Crystal; Space group; System; Functional; Remark; Result
amorphous oxide with a metal composition of In:Ga:Zn = 2:3:1; -; "Ga atom (bonded to 4 O; 3.73 Å from the defect) at an O vacancy (charge 0; the missing O was bonded to 1 In, 1 Ga and 1 Zn; nearest metals In at 1.8 Å, Ga at 2.0 Å, Zn at 2.2 Å, In at 3.3 Å and In at 3.5 Å)"; r2SCAN; "not checked against measurements; a learned potential made the glass; includes a lasting rearrangement of the glass; with the core hole its sign may differ"; "initial-state chemical shift of the Ga 1s binding energy from its mean in the defect-free film -0.16 eV; defect-induced initial-state shift in the Ga 1s binding energy of the same atom -0.08 eV"
Int-1 of uncatalysed aqueous hydrolysis of Si–O in the SiO₂ model cluster SiF₃–OSi(OH)₃; -; "6 further explicit waters, in pure water, associative path; at this point: adduct"; B3LYP-D4/C-PCM; -; Si–O distance to the leaving group 1.633 angstrom
AlN; -; Ti on the Al site (Ti_Al), charge -1, spin 1, about C3v symmetry, nucleus: Ti with 4 N at 2.07 to 2.22 Å, part of the defect and with the most spin; PBEsol on HSE06 geometries; not checked against measurements; e²qQ/h of ⁴⁷Ti 2.11 MHz
AlH(CH₃)₂* → Al(CH₃)₂* + H* step on Al/Ni-terminated NiAl(110) carrying 1.2 preadsorbed N,N'-diisopropylacetamidinate (iPr-amd) ligands per nm²; -; 1.64 nm² cell, iPr-amd: N,N'-diisopropylacetamidinate; optB88-vdW//rev-vdW-DF2; the same calculation in rev-vdW-DF2 missed its lab check on clean surfaces' barriers; "activation energy from the adsorbed reactant 0.09 eV; reverse barrier referenced to the products adsorbed separately 0.22 eV; transition-state energy referenced to the vapour-phase reactant -1.67 eV"
ordered Ga₀.₂₅Al₀.₇₅P; P4̄3m; Na on the Al site (Na_Al), alloy with ordered site occupancies; r2SCAN; the spin is unsure; "unpaired electron number in the q = +1 state 3; unpaired electron number in the q = 0 state 2; unpaired electron number in the q = -1 state 1; unpaired electron number in the q = -2 state 0.0; m_loc(Na), q = +1, PAW-sphere projection 0.02 μ_B; m_loc(Na), q = 0, PAW-sphere projection 0.02 μ_B"
hydrogenated amorphous silicon-carbon alloy (a-SiC:H) with 42 at.% H (model composition Si₄₀C₄₄H₆₀); -; reaction Si-H + HBr → Si-Br + H2 of one molecule with one Si-H bond, one typical site, r(Si–H) = 1.48 Å, CN of attacked Si = 1 H + 3 C, CN of leaving H = 1 Si; r²SCAN+rVV10; "not checked against measurements; the glass is a bond-switching model"; E(pre-reaction complex) − E(empty glass) − E(free molecule) 0.54 eV
4H-SiC; -; missing C atom neighboring Ge on the Si site (v_C–Ge_Si), 4H polytype, charge 0, on the C site with 4 Si at 1.89 Å and the Si site with 4 C at 1.89 to 1.90 Å, atom: Ge with 3 C at 1.96 to 2.10 Å, part of the defect; r2SCAN; the vacancy's electrons may be shared out unevenly; ground-state partial charge on germanium from Bader analysis 0.94 e
Cl/Si(100)-(2×1) (1 ML, one Cl per dimer atom); -; "S atom (in F2S, which has no bond to the surface; bonded to 2 F) of reacted SF4 (split into F2S (with no bond to the surface) and 2 × F (on Si)), at a coverage of 0.85/nm²"; r²SCAN ΔSCF on r²SCAN+rVV10 geometries; "its lab check passed, but had no case like this; other products may be lower; less sure, as electrons probably drifted into a level that the hole pulls down"; S 2p3/2 binding energy (referenced to the vacuum level of the adsorbate-free surface, calibrated to one measured line) 171.57 eV
reactant complex of the gas-phase reaction Hf(N(CH3)2)3Cp + cyclo[NHSiH2NHSiH2] → Hf(NHSiH2NHSiH2(cyclo[CHCHCHCHCH]))(N(CH3)2)3; -; "singlet; second reactant: a molecular model of a silazane ring of two Si; surface modeled: silicon nitride"; ωB97X-D3(BJ); -; "hafnium–carbon distance for the bond that the reaction cleaves 2.51 angstrom; Mayer bond order of the Hf–C bond broken in the reaction 1.75; silicon–nitrogen distance for the bond that the reaction cleaves 1.85 angstrom; Mayer bond order of the Si–N bond broken in the reaction 0.76; Hf–N distance (bond formed in the reaction) 2.35 angstrom; MBO(Hf–N) for the bond formed during the reaction 0.48"
gas-phase dissociative ionization e⁻ + MgCp(vinyl) → Mg(vinyl)⁺ + Cp + 2 e⁻; -; -; PBE0-D3(BJ)//ωB97X-D3(BJ); not checked against measurements; 0 K thermochemical threshold energy 10.27 eV
surface-hydroxylated anatase TiO₂(001) (4.7 OH_t/nm²); -; "C atom (in C5H9N2, which has no bond to the surface; bonded to H and 2 N) of reacted 1,3-dimethylimidazol-2-ylidene (turned into C5H9N2 (with H from the slab, with no bond to the surface)), at a coverage of 0.78/nm²"; r²SCAN ΔSCF on r²SCAN+rVV10 geometries; "the real surface's full reconstruction is left out; other products may be lower"; C 1s binding energy (referenced to the vacuum level of the adsorbate-free surface, calibrated to one measured line) 293.44 eV
HF₂⁻/NH₄⁺ etching of the Ge-H bond of the Ge(SiH₃)₃-H cluster (model for SiGe) in water; -; microsolvated by 3 additional H2O, c(preassociated etchant) = 1 mol/L, direct path without an adduct; ωB97M-V/SMD//B3LYP-D4; "this method missed its lab check; ωB97M-V's barriers for Ge and SiGe are far above those from measured etch rates"; "gas-phase electronic contribution to ΔG‡ at 25 °C 111.0 kJ mol⁻¹; contribution of implicit solvation to the free energy of activation at 25 °C -24.4 kJ mol⁻¹; zero-point component ΔE_ZPE of the Gibbs activation energy at 25 °C -0.7 kJ mol⁻¹; thermal enthalpy contribution to ΔG‡ at 25 °C 3.6 kJ mol⁻¹; −TΔS‡ at 25 °C 45.9 kJ mol⁻¹"
m-HfO₂; -; H interstitial neighboring Ta on the Hf site (Hᵢ–Ta_Hf), total magnetization (μB): 1 for q = +1, 0 for q = 0, metastable minimum for q = +1; r2SCAN; "one charge is never the lowest (negative U); the host also self-traps holes; such energies were too low in their lab check"; vertical photoluminescence energy for hole capture at charge 0 0.21 eV
β-ZrF4(100) with one added ZrF4 unit; -; reaction Zr* + 4 F* + 3 H2O(g) → ZrF(OH)3(g) + 3 HF(g) at the added Zr atom (originally bonded to 6 F), 1.54 nm² cell; HSE06-D3(BJ)//r²SCAN+rVV10; r2SCAN+rVV10 missed its lab check on which materials etch; energy change of the overall reaction per etched atom 3.22 eV
α-quartz SiO2(10-10) with 7.6 vicinal silanols per nm²; -; "etch step (*O)Si(OH)3 + H2O(g) → *OH + Si(OH)4(g) (H2O breaking the last Si-O back bond; once the site has reacted with 2 H2O), 1.31 nm² cell"; r²SCAN+rVV10; -; dipole moment change Δμ_z per cell (z pointing out of the surface, after minus before the step, any volatile product removed) -0.29 e Å
Ru in place of one Al atom in the top plane of the Al/Ru-terminated RuAl(110) surface; -; -; RPBE on rescaled rev-vdW-DF2 geometries; the same calculation in rev-vdW-DF2 missed its lab check on pure metals; substitution energy of Ru for Al relative to bulk Ru and bulk Al 2.03 eV
TiN/o-Hf₀.₅Zr₀.₅O₂/TiN stack in short circuit ((001)-oriented Pca2_1 film, N-terminated (111) electrodes); -; 8 cation planes thick, ordered alloy, rock-salt TiN strained to fit the film, abrupt single-domain model, polarization counted from cubic fluorite, with 1 O removed for each outermost cation at its top interface, polarized toward the top interface, planes counted from the interface that the polarization points away from; r²SCAN+rVV10; "not checked against measurements; an electrode reconstructed"; "plane-resolved DOS at E = E_F in cation plane no. 1 0.00068 per eV per cation; plane-resolved DOS at E = E_F in cation plane no. 2 5.2e-05 per eV per cation; plane-resolved DOS at E = E_F in cation plane no. 3 4e-06 per eV per cation; plane-resolved DOS at E = E_F in cation plane no. 4 7.7e-06 per eV per cation; plane-resolved DOS at E = E_F in cation plane no. 5 9.6e-05 per eV per cation; plane-resolved DOS at E = E_F in cation plane no. 6 0.00099 per eV per cation"
a-In-Zn-O (cation ratio In:Zn = 1:3); -; "O atom (neighbours Zn at 1.90 Å (which has 4 O), Zn at 2.02 Å (4 O), Zn at 2.04 Å (4 O), In at 2.07 Å (5 O); 2.38 Å from the defect) at an O vacancy (charge +2; the missing O was bonded to 2 In and 2 Zn; nearest metals Zn at 2.3 Å, Zn at 2.4 Å, In at 2.5 Å, In at 2.6 Å and Zn at 2.9 Å)"; r2SCAN; "such values missed their lab check; a learned potential made the glass"; "oxygen-17 quadrupolar coupling C_Q -2.05 MHz; asymmetry η_Q of the quadrupole coupling tensor 0.47"
c-In₂O₃; -; missing In atom neighboring Sn on the In site (v_In–Sn_In), In sites with 6 O ligands, mean bond length 2.18 Å, and 6 O ligands, mean bond length 2.19 Å, net spin moment 1 μB when the charge is -1 and 0 μB when it is -2, metastable geometry at charge -2; HISS; "one charge is never the lowest (negative U); the host also self-traps holes; such barriers missed their lab check, and real ones can be far lower"; nonradiative hole capture barrier in the Marcus approximation, charge state -2 before capture 0.16 eV
CdTe; -; Mo on the Cd site (Mo_Cd), net spin moment: 3 μB for charge +1, 4 μB for charge 0; r2SCAN; such energies were too low in their lab check; "classical (Franck-Condon) emission energy for radiative electron capture at charge +1 0.10 eV; vertical excitation energy from the defect level to the CBM, initial charge state 0 0.64 eV; vertical photoluminescence energy for hole capture at charge 0 0.53 eV; vertical photoionisation energy for hole release from charge state +1 1.07 eV"
the aqueous cleavage of the Si-O bond of SiF-O at a corner of the prism Si6O9, on the edge between its two triangles, whose other corners bear H (a cluster model of SiO2) by water; -; 3 further explicit waters, in pure water, associative path; ωB97M-V/SMD//B3LYP-D4; "this method missed its lab check; the change with temperature is unreliable"; "largest free energy barrier at 80 °C measured from the reactants or any preceding minimum 69.8 kJ mol⁻¹; log10 of the per-bond transition state theory rate in s⁻¹ at 80 °C in pure H2O 2.5; largest free energy barrier at 160 °C measured from the reactants or any preceding minimum 84.1 kJ mol⁻¹; log10 of the per-bond transition state theory rate in s⁻¹ at 160 °C in pure H2O 2.8"
Ba/Nb co-substituted Pca2₁ HfO₂ (Ba on 3.12% of cation sites, Nb on 6.25% of cation sites); -; σ = 0, one Hf₂₉Nb₂BaO₆₄ SQS supercell, coherent polarization reversal with polar/spacer layer exchange; r2SCAN; "the same calculation in r2SCAN+rVV10 missed its lab check; another path to the same state is lower; real films switch at far lower fields"; "intrinsic E_c from the steepest slope of the path (forward) 10.7 MV/cm; E_c (intrinsic, max. path slope, backward) 12.7 MV/cm"
gaseous CrO2(NEtMe)2; -; name: bis(ethylmethylamido)dioxochromium; binary-encounter-Bethe (BEB) theory on G0W0 levels//ωB97X-D3(BJ); not checked against measurements; "total electron-impact ionization cross section Q_ion(10 eV) 0.352 Å²; total electron-impact ionization cross section Q_ion(12 eV) 1.05 Å²; total electron-impact ionization cross section Q_ion(15 eV) 3.60 Å²; total electron-impact ionization cross section Q_ion(20 eV) 9.70 Å²; total electron-impact ionization cross section Q_ion(30 eV) 18.9 Å²; total electron-impact ionization cross section Q_ion(50 eV) 26.9 Å²"
H-terminated Ge(110) (one H per surface Ge atom); -; "etch step (*Ge)(*GeH)GeF2 + HF(g) + HF(g) → (*GeH)GeF3 + *GeH + HF(g) (HF breaking the Ge-Ge back bond, with a second HF as the proton's relay; once the site has reacted with 1 HF), 1.36 nm² supercell"; r²SCAN+rVV10; the relay never takes the proton; "ZPE(TS) − ZPE(adsorbed reactant) -0.12 eV; ZPE correction to the transition-state energy relative to the separated reactants 0.03 eV"